DFT results

[DFT-PBEsol] L10 VIr in P4/mmm, Zn substituting for V, 1 in 16: ΔE_sub = 0.68 eV
[hybrid DFT (HSE06)] NbRh5 in #65: mean density of states in a window of roughly ±0.2 eV centred on E_F = 0.512 states/eV per atom
[hybrid DFT (HSE06)] MgLa2Rh3Ge4 in #115: mean density of states in a window of roughly ±0.4 eV centred on E_F = 0.483 states/eV per atom
[rev-vdW-DF2] La5As4S in #69, Bi replacing As (site 1 of 2), substituted fraction x = 1/12 (remark: doubtful: it includes the strain energy of another functional's geometry): ΔE_sub = 1.66 eV